First-principles data

La2AuP2O (110) surface (space group C2/m, monoclinic), t_film = 4.0 Å | r²SCAN | E_surf: 0.89 J/m²
L12 YPd3 (111) surface, t_film = 11.7 Å | LDA (remark: doubtful: it includes the strain energy of another functional's geometry) | E_surf: 1.75 J/m²
ZrCuAl (10-10) surface (space group P-62m, hexagonal), t_film = 22.7 Å | GGA-PBEsol | E_surf: 2.22 J/m²
Cs2CeCl6 (dicesium cerium hexachloride) (space group Fm-3m, cubic), (111) facet, t_film = 12.2 Å | r²SCAN | E_surf: 0.07 J/m²
ZnBr2 (zinc(II) bromide) (space group I-42d, tetragonal), (110) facet, t_film = 6.1 Å | PET-OMAD-S (machine-learned potential) | E_surf: 0.22 J/m²
Ti3Se4 (110) surface (space group C2/m, monoclinic), t_film = 16.6 Å | optB88-vdW (remark: doubtful: it includes the strain energy of another functional's geometry) | E_surf: 0.91 J/m²
Ba4Sr2Ca3 (010) surface (space group C2/m, monoclinic), t_film = 9.3 Å | PET-OMat-S (machine-learned potential) | E_surf: 0.29 J/m²
BaAuSn (11-20) surface (space group P6_3/mmc, hexagonal), t_film = 7.0 Å | rev-vdW-DF2 (remark: doubtful: it includes the strain energy of another functional's geometry) | E_surf: 0.74 J/m²
CaSiN2 (calcium silicon nitride) (space group I-42d, tetragonal), (110) facet, t_film = 9.2 Å | vdW-DF3-opt1 (remark: doubtful: it includes the strain energy of another functional's geometry) | E_surf: 1.74 J/m²
Pb6S5Te (010) surface (space group C2/m, monoclinic), t_film = 12.8 Å | HSE | E_surf: 0.25 J/m²
Mg2Pd3Sb (space group P-3m1), (11-20) surface, 9.1 Å film | GGA-PBEsol | E_surf: 0.95 J/m²
Nb2CuSi2 (100) surface (space group Immm, orthorhombic), t_film = 7.3 Å | GGA-PBEsol | E_surf: 2.61 J/m²
MgCdS2 (space group Pna21), (010) surface, 12.2 Å film | WC (remark: doubtful: it includes the strain energy of another functional's geometry) | E_surf: 0.48 J/m²
HfZrSbAs (11-20) surface (space group P-6m2, hexagonal), t_film = 9.7 Å | rev-vdW-DF2 (remark: doubtful: it includes the strain energy of another functional's geometry) | E_surf: 1.63 J/m²
MnCo5Ga4 (110) surface (space group P4/mmm, tetragonal), t_film = 8.0 Å | r²SCAN (remark: doubtful) | E_surf: 1.82 J/m²
oP10-iron tetraboride (010) surface, t_film = 5.3 Å | MACE-MPA-0 (machine-learned potential) | E_surf: 3.33 J/m²
YMnFeGe2 (space group I-4m2), (100) surface, 7.8 Å film | r²SCAN | E_surf: 1.63 J/m²
MgAg8Sn2 (001) surface (space group C2/m, monoclinic), t_film = 12.7 Å | PET-OMat-S (machine-learned potential) | E_surf: 0.66 J/m²
PtNiCu6 (010) surface (space group C2/m, monoclinic), t_film = 5.5 Å | HSE (remark: doubtful: it includes the strain energy of another functional's geometry) | E_surf: 1.59 J/m²
Nb2NiAs (space group P21/m), (010) surface, 7.2 Å film | GGA-PBEsol | E_surf: 2.47 J/m²
Ti2MoNi (110) surface (space group P4/mmm, tetragonal), t_film = 4.4 Å | GGA-PBEsol | E_surf: 2.29 J/m²
MgTa4Rh5 (space group P4/mmm), (101) surface, 11.4 Å film | GGA-PBEsol | E_surf: 2.66 J/m²
Ni2AuCu8 (space group C2/m), (001) surface, 16.5 Å film | r²SCAN+rVV10 (remark: doubtful: it includes the strain energy of another functional's geometry) | E_surf: 2.55 J/m²
Cr3Mn4 (101) surface (space group I4/mmm, tetragonal), t_film = 8.2 Å | GGA-PBEsol | E_surf: 3.55 J/m²